Calculated properties

WC gives MnZn₆ (No. 65) a net spin moment of 0.37 μB/atom.